PET-OMat-S+D3(BJ) (machine-learned potential) run on MoSSe [P63mc], -0.8% uniaxial strain along [1-100] finished: atomic volume = 18.4 Å³ per atom